Computed values

an O vacancy in amorphous In-Ga oxide (In:Ga = 2:1), 180-atom sample no. 8 / DD-PBE0 + transition-state theory with r²SCAN prefactors (remark: a learned potential made the glass; not checked against measurements) / common logarithm of the pre-exponential diffusion constant D₀ in cm² s⁻¹, charge state +2, 100 to 400 °C -1.2